DFT results

h-BN (P63/mmc), vacancy of N, at the measured lattice, charge 0, spin 1/2, about Cs symmetry, nucleus: B with 2 N at 1.44 Å, with the most spin | DFT-HSE06 | ¹¹B nuclear quadrupole coupling eQV_zz/h 3.26 MHz | quadrupole asymmetry parameter 0.68 | net spin within the atom's Voronoi cell 0.368 electrons | s contribution to the site's PAW-sphere spin magnetisation 0.056 electrons | PAW-sphere p spin population of the atom 0.148 electrons